Computed values

We ran ωB97X-D3(BJ) on gaseous Mo(cyclo[C(CH2)CHCHCHCHCH])(PhMe) and found that its dipole moment is 2.68 D.
When gaseous YCp2H (name: bis(cyclopentadienyl)hydridoyttrium) is calculated with ωB97M-V without VV10//ωB97X-D3(BJ), the dipole moment is 2.45 D.
We ran ωB97X-D3(BJ) on gaseous MoH(CH2CHCH2)(CH3)Cp(CO) and found that its dipole moment is 2.81 D.
When gaseous Ti(N(CH3)2)(CH3)Cp2 is calculated with ωB97X-D3(BJ), the dipole moment is 1.05 D.
When an isolated Tc⁰–Re⁰ atom pair (lowest-energy state found, μ > 0 for Re(δ+) polarity) is calculated with scalar-relativistic r²SCAN, the electric dipole moment μ(r = 0.8 Å) is -0.85 D, the electric dipole moment μ(r = 0.9 Å) is -1.06 D, the electric dipole moment μ(r = 1 Å) is -1.14 D, the electric dipole moment μ(r = 1.1 Å) is -1.25 D, the electric dipole moment μ(r = 1.2 Å) is -0.80 D and the electric dipole moment μ(r = 1.3 Å) is -0.68 D.
When gaseous Co(CO)2(NO)(PMe3) (name: dicarbonyl(nitrosyl)(trimethylphosphine)cobalt) is calculated with ωB97M-V without VV10//ωB97X-D3(BJ) (remark: spin-contaminated), the dipole moment is 4.81 D.
When gaseous YB6C6H36N3, the monomer of Y2(C2H12B2N)6 (C2H12B2N has SMILES [BH3-][N+]([BH3-])(C)C) (from the crystal with space group Pna21, 4 formula units per primitive cell) is calculated with rev-vdW-DF2, the dipole moment is 0.03 D.
We ran ωB97M-V without VV10//ωB97X-D3(BJ) on gaseous BCl2(NC4H8) (name: dichloro(pyrrolidino)borane) and found that its dipole moment is 3.64 D.
We ran ωB97M-V without VV10//ωB97X-D3(BJ) on gaseous MgH(NiPr2) (name: (diisopropylamido)hydridomagnesium) and found that its dipole moment is 1.23 D.
When gaseous MoH(C2H5)(EtCp)2 is calculated with ωB97X-D3(BJ), the dipole moment is 1.43 D.
When gaseous Al(CH3)(OH)Cl is calculated with ωB97X-D3(BJ), the dipole moment is 0.76 D.
We ran ωB97X-D3(BJ) on gaseous W((CH3)3CNH)((CH3)3CN)(N(CH3)2)2(NH2) and found that its dipole moment is 1.62 D.
When gaseous OsO3(OH)(SH) is calculated with ωB97X-D3(BJ), the dipole moment is 2.34 D.
When gaseous Gd(thd)3(C7H10N2) (C7H10N2 has SMILES CN(C)c1ccncc1) (from the crystal with space group P21, 2 formula units per primitive cell, hypothetical packing copied from the Tb analogue) is calculated with rev-vdW-DF2, the dipole moment is 7.61 D, the mean Gd–O bond distance is 2.308 Å and the mean Gd–N bond distance is 2.549 Å.
We ran ωB97X-D3(BJ) on gaseous V(SiH3)Cl3 and found that its dipole moment is 0.92 D.
We ran ωB97X-D3(BJ) on gaseous Ge(OCH3)4 and found that its dipole moment is 0.01 D.
We ran ωB97X-D3(BJ) on gaseous W((CH3)3CNH)((CH3)3CN)(N(CH3)2)2Cl and found that its dipole moment is 4.21 D.
We ran ωB97X-D3(BJ) on gaseous Ta(NH2)I4 and found that its dipole moment is 1.86 D.
When gaseous Ir(CH3C(O)CHC(CH2)O)(acac)2 (acac: acetylacetonate) is calculated with ωB97X-D3(BJ), the dipole moment is 0.29 D.
We ran ωB97X-D3(BJ) on gaseous IrH2(SiHCl2)(PF3)3 and found that its dipole moment is 3.45 D.
When gaseous Si(NH2)(OCH3)3 is calculated with ωB97X-D3(BJ), the dipole moment is 1.17 D.